Calculated properties

Substitutional Ba on the Al site in ordered Ga0.125Al0.875N (No. 8) (alloy with ordered site occupancy, 2a crystallographic site with 4 adjacent nitrogen atoms, 1.90 Å away on average) was studied in HSE06, where its closest barium–nitrogen distance, charge state +2 equals 2.36 Å, its distance of the Ba atom from the lattice site, charge +2 equals 0.14 Å, its closest barium–nitrogen distance, charge state +1 equals 2.34 Å, its distance of the Ba atom from the lattice site, charge +1 equals 0.18 Å, its closest barium–nitrogen distance, charge state 0 equals 2.36 Å and its distance of the Ba atom from the lattice site, charge 0 equals 0.19 Å.